Task: estimate the rigid-ion Morse (force field) result for rhombohedral Ti$_{3}$SnO$_{8}$ (R-3) (remark: doubtful: the cell and its end members may not have kept one structure).
Answer: enthalpy of mixing ΔH$_{mix}$ from the Pa-3 end members SnO$_{2}$ and TiO$_{2}$ -17.54 meV atom⁻¹

Task: estimate the LAK result for rhombohedral TiSn$_{3}$O$_{8}$ (R-3) (remark: doubtful: it includes the strain energy of another functional's geometry).
Answer: enthalpy of mixing ΔH$_{mix}$ from the Pa-3 end members SnO$_{2}$ and TiO$_{2}$ 5.571 meV atom⁻¹

Task: estimate the DFT-LDA result for monoclinic TiSnO$_{4}$ (P2$_{1}$/c) (remark: doubtful: it includes the strain energy of another functional's geometry).
Answer: enthalpy of mixing ΔH$_{mix}$ from the Pa-3 end members SnO$_{2}$ and TiO$_{2}$ 5.572 meV atom⁻¹